Computed values

r2SCAN for the defects, against the other code's G0W0 band edges gives BaAgSF in P4/nmm a p-type pinning level above the G0W0 valence band edge of 0.01 eV and an n-type dopability limit EC − EF (EC from one-shot GW) of 1.02 eV.